Si(110) with H termination away from the reaction site, reaction GeH3Cl(g) → GeH3* + Cl* (dissociative adsorption) at two bonded surface atoms (bare Si and bare Si), 1.25 nm² supercell / RPBE//r2SCAN+rVV10 (remark: not checked against measurements) / binding energy before reaction (negative if bound): 0.13 eV / E(product) − E(separated reactants): -1.85 eV
α-quartz SiO2(10-10) with 7.6 vicinal silanols per nm², reaction O-H* + HfCl4 → O-HfCl3* + HCl (first ligand exchange), 1.31 nm² supercell / HSE06-D3(BJ)//r2SCAN+rVV10 (remark: not checked against measurements) / binding energy before reaction (negative if bound): -1.07 eV / reaction energy with both reactants and products at infinite separation: -0.47 eV / reaction energy for the lowest-energy site found, between separated reactants and separated products: -0.55 eV / ΔE_rxn from the separated reactants to the adsorbed products, prior to desorption: -0.40 eV / E_des (product): -0.07 eV